Calculations on Mo3P (I-42m) with GGA-PBE yield a net moment of 0.00 μB per atom.